When Cr2N (P-31m) is measured, the formation enthalpy is -0.434 eV/atom (298.15 K). Calculations on Cr2N (No. 58) (non-spin-polarized) with DFT (PBE) yield a heat of formation of -0.38 eV per atom.
Calculations on Sr4Lu6O13 (No. 11) with an estimate of Eu²⁺'s light (r2SCAN+U ΔSCF and a learned potential's force constants) yield an estimated Eu²⁺ Stokes shift of 0.76 eV and an estimated Eu²⁺ emission bandwidth at room temperature of 361 meV.